HSE06 on r2SCAN geometries predicts that ZnO (P63mc) with Ti on 6.25% of the Zn sites (2.6×10²¹ cm⁻³) (periodic array of neutral dopants, at the undoped r2SCAN lattice, site symmetry m, no spin-orbit coupling) (remark: this method missed its lab check; another form is close in energy, and other methods may prefer it) has a Fermi level above the valence band edge of 4.089 eV, a rise of the absorption edge of 1.801 eV, an optical effective mass of the electrons of 0.547 m_e and a unscreened plasma energy of 2.58 eV.